formula	case	theory	remark	result
Cd-substituted 4H-SiC (P63mc, 6.25% of C atoms replaced, dopant density 3.0×10²¹ cm⁻³)	periodic supercell, dopant charge state q = 0, h site next to 4 Si, undoped r2SCAN cell parameters, site point group 3m, SOC not included	LAK on r²SCAN geometries	not checked against measurements; the structure may be peculiar to so small a cell; another form is close in energy, and other methods may prefer it	computed second-lowest gap impurity band, mean position relative to the valence band maximum 2.33 eV; computed lower band edge of the next-to-lowest impurity band in the gap, above EV 1.97 eV; computed maximum energy of the second-lowest defect band in the gap above the VBM 2.55 eV; filled fraction of the second-lowest in-gap dopant band 100 %; Cd character of the second-lowest impurity band in the band gap 29 %; share of the second-lowest impurity band in the gap residing on Cd's neighboring atoms 28 %
In2O3 in the Ia-3 structure with 2.08% substitution of O by Se (9.5×10²⁰ cm⁻³)	periodically repeated neutral dopants, lattice constants fixed at the undoped r2SCAN values, no SOC	HSE06 on r²SCAN geometries	not checked against measurements	computed second-lowest gap impurity band, mean position relative to the valence band maximum 0.86 eV; computed lower band edge of the next-to-lowest impurity band in the gap, above EV 0.84 eV; computed maximum energy of the second-lowest defect band in the gap above the VBM 0.87 eV; filled fraction of the second-lowest in-gap dopant band 100 %; Se character of the second-lowest impurity band in the band gap 33 %; share of the second-lowest impurity band in the gap residing on Se's neighboring atoms 8 %
substitutionally Ge-doped MgZnO2 (Pmc21, 6.25% of Zn sites, 1.3×10²¹ cm⁻³)	ordered alloy, charge-neutral dopants repeated periodically, cell at the pristine-host r2SCAN lattice, dopant site symmetry m (Cs), spin-orbit omitted	r2SCAN	not checked against measurements; another form is close in energy, and other methods may prefer it	computed second-lowest gap impurity band, mean position relative to the valence band maximum 1.52 eV; computed lower band edge of the next-to-lowest impurity band in the gap, above EV 1.35 eV; computed maximum energy of the second-lowest defect band in the gap above the VBM 1.57 eV; filled fraction of the second-lowest in-gap dopant band 100 %; Ge character of the second-lowest impurity band in the band gap 25 %; share of the second-lowest impurity band in the gap residing on Ge's neighboring atoms 50 %